First-principles data

## LaIn2BiTe4 (P2/m)
PET-OMat-S (machine-learned potential) results
formation energy from the elements: -0.65 eV atom⁻¹

## LaAuZnGa2 (I-4m2), on the lattice of LaCuZnGa2
HSE06 hybrid DFT results
calculated VBM–CBM gap: 0.00 eV